r2SCAN+rVV10 predicts that CsCl-type CaHg (Pm-3m) has a density of 7.71 g/cm³, an energy above competing phases of -79 meV/atom, a cohesive energy of 2.09 eV/atom and a states at Fermi level of 0.53 per eV per atom. LAK predicts that K3LiMgP14 (P1) has a density of 1.87 g/cm³ and an energy above competing phases of 45 meV/atom. r²SCAN predicts that rhombohedral Ba6 Ir1 Pt1 (R3) has a density of 4.89 g/cm³, an energy above competing phases of -8 meV/atom, a cohesive energy of 3.54 eV/atom and a states at Fermi level of 0.79 per eV per atom. r²SCAN gives cubic Bi1 La2 Mg1 (Fm-3m) a density of 6.66 g/cm³, an energy above competing phases of 244 meV/atom, a cohesive energy of 3.45 eV/atom and a states at Fermi level of 0.97 per eV per atom. r²SCAN gives tetragonal Cu1 In2 Na1 Te4 (I-4) a density of 5.05 g/cm³, an energy above competing phases of 35 meV/atom and a cohesive energy of 2.88 eV/atom. r2SCAN+rVV10 predicts that MgGaTeIBr (R3m) has a density of 4.66 g/cm³, an energy above competing phases of 17 meV/atom and a cohesive energy of 3.09 eV/atom. r2SCAN+U predicts that orthorhombic perovskite sodium manganese trifluoride has a density of 3.55 g/cm³ and an energy above competing phases of -8 meV/atom. In experiments on it, the density is 3.48 g/cm³. r²SCAN gives MgAl7 (Fm-3m) a density of 2.67 g/cm³, an energy above competing phases of 20 meV/atom, a cohesive energy of 3.34 eV/atom and a states at Fermi level of 0.30 per eV per atom. r2SCAN+rVV10 predicts that triclinic Al9 F2 N1 O14 (P-1) has a density of 3.54 g/cm³, an energy above competing phases of 50 meV/atom and a cohesive energy of 6.15 eV/atom. r2SCAN+rVV10 gives monoclinic Ca1 Sc2 Se4 (P2/m) a density of 4.22 g/cm³, an energy above competing phases of 13 meV/atom and a cohesive energy of 5.13 eV/atom. r2SCAN+U predicts that Ca2Ni3O8 (C2/m) has a density of 4.44 g/cm³ and an energy above competing phases of 29 meV/atom. GGA-PBEsol predicts that Zr2MoTc (Fm-3m) has a density of 8.92 g/cm³, an energy above competing phases of 109 meV/atom and a states at Fermi level of 1.21 per eV per atom. r²SCAN predicts that monoclinic Dy2O3 (C2/m) has a density of 9.04 g/cm³ and an energy above competing phases of 29 meV/atom. Experimentally, Dy2O3 (bcc, Ia-3) has a density of 8.15 g/cm³. r2SCAN+U predicts that tetragonal beryllium tungstate (BeWO4) (I41/amd) has a density of 7.90 g/cm³ and an energy above competing phases of 91 meV/atom. r²SCAN predicts that trigonal O38 Ti1 W18 (P3) has a density of 10.59 g/cm³, an energy above competing phases of 16 meV/atom and a cohesive energy of 6.64 eV/atom. r2SCAN+rVV10 predicts that tetragonal beryllium fluoride (BeF2) (P42/nmc) has a density of 2.84 g/cm³, an energy above competing phases of 87 meV/atom and a cohesive energy of 5.32 eV/atom. As measured, BeF2 (amorphous) has a density of 1.986 g/cm³ (298 K). As measured, BeF2 (phase not stated) has a cohesive energy of 5.187 eV per atom. r2SCAN+rVV10 predicts that hexagonal ordered MoSe1.5S0.5 (P-6m2) has a density of 6.39 g/cm³, an energy above competing phases of 9 meV/atom and a cohesive energy of 4.67 eV/atom. vdW-DF3-opt2 predicts that hexagonal Al2 Ba3 Pt3 (P-62m) has a density of 7.67 g/cm³, an energy above competing phases of 98 meV/atom and a states at Fermi level of 0.53 per eV per atom. r²SCAN predicts that orthorhombic Cs1 Dy1 Sb2 Te5 (Pnma) has a density of 5.74 g/cm³ and an energy above competing phases of 5 meV/atom. rev-vdW-DF2 gives monoclinic Br1 H1 Si1 (P21/m) a density of 2.65 g/cm³ and an energy above competing phases of 55 meV/atom. r2SCAN+rVV10 predicts that hexagonal Te3 Tm1 Zr2 (P-62m) has a density of 8.09 g/cm³, an energy above competing phases of 74 meV/atom and a states at Fermi level of 0.61 per eV per atom. r²SCAN gives SrBe15O16 (P3) a density of 3.16 g/cm³ and a cohesive energy of 6.17 eV/atom. r2SCAN+rVV10 gives ScTiN2 (P4/nmm) a density of 4.87 g/cm³, an energy above competing phases of 24 meV/atom, a cohesive energy of 6.80 eV/atom and a states at Fermi level of 0.25 per eV per atom. r²SCAN gives GaAlO3 (R3c) a density of 5.32 g/cm³, an energy above competing phases of 15 meV/atom and a cohesive energy of 5.67 eV/atom.